formula; space group; case; method; result
CeHf3O8; P1; -; r2SCAN; hydrostatic bulk modulus 208 GPa
LaYMg3; Imma; -; r2SCAN; "electrons per atom (filled shells, La 5d) 3.0; band centre from the Fermi level (filled shells, La 5d) -1.10 eV; electrons per atom (filled shells, La 4f) 0.1; band centre from the Fermi level (filled shells, La 4f) -0.62 eV; electrons per atom (filled shells, Y 4d) 2.5; band centre from the Fermi level (filled shells, Y 4d) -1.10 eV"
La3PdGa5O14; P321; -; r2SCAN; "electron density of states mass 14 m_e; effective density of conduction states at 300 K 1.3e+21 per cm³; distance to the next conduction band 0.01 eV; hole mass 5.6 m_e; hole density of states mass 11 m_e; effective density of valence states at 300 K 9e+20 per cm³"
C10H10N8; P21/c; -; r²SCAN+rVV10; distance to the next valence band 0.00 eV
ZrCoCuAl; F-43m; -; r2SCAN; "plasma frequency 2.03 eV; rms Fermi velocity 2.87 ×10⁵ m/s; resistivity times mean free path 37.5 ×10⁻¹⁶ Ω m²"
C24H22N4O6; P-1; -; r²SCAN+rVV10; "energy above hull 239 meV/atom; cohesive energy 5.07 eV/atom; density 1.53 g/cm³"
Cu2HfS3; C2/m; -; r2SCAN; "nearest neighbours (Cu–S) 2.22 Å; nearest neighbours (Hf–S) 2.44 Å"
Cs5NaBr6; C2/m; -; r2SCAN; r2SCAN gap without the coupling 4.81 eV
Y3Ru2Sn7; Cmmm; -; r2SCAN; "mean Bader charge (Y) 1.65 e; mean Bader charge (Ru) -1.13 e; mean Bader charge (Sn) -0.39 e"
Ag8Au2Sn; C2/m; -; r2SCAN; mean interband ε2 from 800 to 2500 nm 44
Tl3CrU3S8; R-3m; -; r²SCAN+rVV10; "nearest neighbours (Cr–S) 2.54 Å; nearest neighbours (U–S) 2.74 Å; nearest neighbours (Tl–S) 3.17 Å"
GdLu3S6; P21/m; 155Gd nuclear gamma resonance (NGR) spectrum; r2SCAN; "isomer shift against a source in SmPd3 (Gd) 0.61 mm/s; quadrupole coupling (Gd) -1.40 mm/s; field gradient Vzz (Gd) -3.18 ×10²¹ V/m²; field gradient's asymmetry (Gd) 0.86"